formula & system & theory & remark & shortest Cu-Cu bond length at the adsorbate/surface interface [Å] & shortest adsorbate-to-substrate Cu–Al bond distance [Å] & shortest adsorbate-to-substrate O–Al bond distance [Å] & shortest adsorbate-to-substrate N–Al bond distance [Å] & longest C–C bond in the adsorbed species [Å] & longest C-O bond length in the adsorbate [Å] \\
\hline
Cu(dmap)2 adsorbed on Al-terminated θ-CuAl2(001) precovered with 16.4 H per nm² & 1.83 nm² cell, dmap: 1-dimethylamino-2-propoxide & rev-vdW-DF2 & the surface itself rearranges; a bond is so stretched that an adsorbate may be little more than its pieces; the layer rearranges into a higher form than its reference, and a lower one may exist; an adsorbed state may be short-lived; it may split as it lands; may include a further rebuilding of the surface & 2.45 & 2.53 & 1.80 & 2.14 & 1.55 & 1.46 \\